Calculated properties

Calculations on CuIrS2 in C2/m, No. 12 with MACE-MPA-0+D3(BJ) (machine-learned potential) yield a formation energy from the elements of -0.31 eV per atom. Calculations on neutral antisite tungsten on the yttrium sublattice in O4WY in Cmmm, No. 65 (24-site supercell) with DFT (PBEsol) yield an electronic DOS in a window of about ±0.4 eV centered on the Fermi energy of 0.435 states/eV per atom. With WC, we obtain for Cs2Ga2OP2 in C2/m, No. 12 a formation energy from the elements of -0.96 eV per atom. With DFT (r2SCAN), we obtain for a (100)-oriented BaCaP2Zn surface in Cmc21, No. 36 (4.2-Å-thick slab) an ionisation energy of 2.60 eV. Calculations on nickel at the rhodium position (site 1 of 2) in As2RhSi3 in P1, No. 1 (on 1 of 6 sublattice sites) with DFT (PBEsol) yield an energy of substitution of 1.29 eV. With DFT (PBEsol), we obtain for a (11-20)-oriented C2GeTi4Zn surface in P-6m2, No. 187 (4.6-Å-thick slab) an electronic DOS in a window of about ±0.2 eV centered on the Fermi energy of 0.646 states/eV per atom. With HSE03, we obtain for a (001)-oriented Mg5Pd6Sn surface in P2/m, No. 10 (13.2-Å-thick slab) a calculated band-gap energy of 0.00 eV. With DFT (PBEsol), we obtain for a neutral vacant rhodium site in AgMg5Rh in P4/mmm, No. 123 (28-atom cell, chemical potentials of the pure elements) a formation energy E_f of 1.70 eV. Calculations on a 2D sheet of Cl6Cu2Te in R-3, No. 148 (1L) with rev-vdW-DF2 yield an electron affinity χ of 4.65 eV. Calculations on Au5CaGa in I-4m2, No. 119 with SCAN+rVV10 yield a calculated band-gap energy of 0.00 eV. With hybrid DFT (HSE06), we obtain for SrOsO3 in C2/m (remark: doubtful: it includes the strain energy of another functional's geometry) a formation energy from the elements of -1.73 eV per atom. Calculations on a (100)-oriented Fe2Ir surface in C2/m, No. 12 (8.3-Å-thick slab) with BEEF-vdW (remark: doubtful: it includes the strain energy of another functional's geometry) yield a surface formation energy of 2.61 J m⁻². Calculations on AuIrTi4 in P4/mmm, No. 123 with hybrid DFT (HSE06) yield an electronic DOS in a window of about ±0.4 eV centered on the Fermi energy of 0.339 states/eV per atom. Calculations on the (100) surface of Mg5HfAu6 in C2/m (7.0 Å film) with HISS yield an electronic DOS in a window of about ±0.2 eV centered on the Fermi energy of 0.351 states/eV per atom. With DFT (r2SCAN), we obtain for the (110) surface of Ti3MnPd4 in P4/mmm (10.9 Å film) (remark: doubtful) an electronic DOS in a window of about ±0.2 eV centered on the Fermi energy of 0.742 states/eV per atom, a spin polarisation in the vicinity of the Fermi level of -27.41 % and a maximum atom-resolved spin moment of 3.536 Bohr magnetons. With SG4, we obtain for N4Ti3V8Zr in I4mm, No. 107 a formation energy from the elements of -0.93 eV per atom. With GAM, we obtain for a (001)-oriented CaNi4Sn6 surface in I-42m, No. 121 (14.0-Å-thick slab) an electronic DOS in a window of about ±0.2 eV centered on the Fermi energy of 0.435 states/eV per atom. Calculations on Ni substituting for Co in Rh4CoAl5 in P4/mmm (1 in 4) with DFT (r2SCAN) yield an electronic DOS in a window of about ±0.4 eV centered on the Fermi energy of 0.263 states/eV per atom, a spin polarisation in the vicinity of the Fermi level of 19.53 % and a maximum atom-resolved spin moment of 1.034 Bohr magnetons. Calculations on a neutral interstitial lithium atom in Br6GeRbSb in P312, No. 149 (27-atom cell, chemical potentials of the pure elements) with WC (remark: doubtful: it includes the strain energy of another functional's geometry) yield a formation energy E_f of -0.64 eV. With SCAN+rVV10, we obtain for lead at the bismuth position in Bi3Pd3Sb in R-3, No. 148 (on 1 of 12 sublattice sites) an electronic DOS in a window of about ±0.4 eV centered on the Fermi energy of 0.452 states/eV per atom. With PBEsol+DMFT, we obtain for a neutral vacant fluorine site in F6GaNiTl in P312, No. 149 (27-site supercell) a largest screened d-shell local moment in the paramagnetic phase of 1.942 Bohr magnetons and an instantaneous d-shell moment (maximum over sites) of 1.957 Bohr magnetons. With rVV10, we obtain for a 2D sheet of Ta3Te2 in I4/mmm, No. 139 (2-layer) an electronic DOS in a window of about ±0.2 eV centered on the Fermi energy of 0.494 states/eV per atom. With DFT (r2SCAN), we obtain for a neutral vacant scandium site in B8ScV3 in P6/mmm, No. 191 (48-site supercell) a mean outward displacement of first-shell atoms from the defect site of 0.007 Å and a largest displacement magnitude among host-lattice atoms of 0.020 Å. With DFT (r2SCAN), we obtain for gallium at the tin position (next to 1 Ge, 1 Si and 2 Sn) in Ge5Si6Sn3 in P1, No. 1 (on 1 of 6 sublattice sites) a cell length a of 3.977 Å, a b lattice parameter of 7.020 Å, a lattice parameter c of 12.26 Å, a ⟨d⟩ from the doped site to its 4 NNs of 2.526 Å and a per-atom volume change ΔV/V0 of -1.776 %. Calculations on TiCo8 in C2/m with DFT (r2SCAN) (remark: doubtful) yield a magnetization M of 1.38 μ_B/atom. With DFT (PBEsol), we obtain for neutral antisite selenium on the sulfur sublattice (site 2 of 4) in a sheet of Hf5S8Se2 (30-site supercell) an ionisation energy of 5.93 eV. With DFT (PBEsol), we obtain for Au3In5Sb in Imm2 a formation energy from the elements of -0.21 eV per atom. Calculations on Ni3V in P63/mmc, No. 194 with mBEEF yield a formation energy from the elements of -0.22 eV per atom. With r2SCAN+rVV10, we obtain for a (001)-oriented Si4TiV surface in C2/m, No. 12 (14.2-Å-thick slab) a surface formation energy of 1.59 J m⁻². With vdW-DF, we obtain for a (010)-oriented nickel tungsten oxide surface in P2/c, No. 13 (5.6-Å-thick slab) (remark: not the ground state) a maximum atom-resolved spin moment of 1.574 Bohr magnetons. With hybrid DFT (HSE06), we obtain for a (11-20)-oriented Pt2RhRu3 surface in P3m1, No. 156 (5.4-Å-thick slab) a WF of 4.84 eV. With DFT (r2SCAN), we obtain for a (100)-oriented Ag8AuPt2 surface in C2/m, No. 12 (21.0-Å-thick slab) a mean nearest-neighbour distance of 2.796 Å, a z_max − z_min of the slab's atomic positions of 20.17 Å and a shortest interatomic distance of 2.671 Å.